| compound | symmetry | functional | conduction-band effective mass [m_0] |
|---|---|---|---|
| Ac1 Cs1 F6 Mg1 | Imma | r2SCAN | 0.51 |
| Ca1 Ga2 O4 | Pna21 | r2SCAN | 0.38 |
| Li4 Mg1 O6 Po1 | C2 | r2SCAN | 0.77 |
| Cl1 H2 Nd1 S2 | P21/m | r2SCAN | 0.72 |
| Ag3VCl7 | Cm | r2SCAN+U+rVV10 | 4.60 |
| PbMnF6 | Fm-3m | r2SCAN+U | 6.90 |
| O12 P4 Sb1 | P-1 | r2SCAN | 2.40 |
| RbVBr3 | P-3c1 | r2SCAN+U+rVV10 | 19.00 |
| As2 K4 Se5 | P21/c | r2SCAN+rVV10 | 3.80 |
| C14H17BrN2 | P21 | r2SCAN+rVV10 | 4.00 |
| Al3 Ru1 | P42/mnm | r2SCAN | 0.78 |
| Cs2 S1 Se2 Ti1 | P-1 | r2SCAN+rVV10 | 13.00 |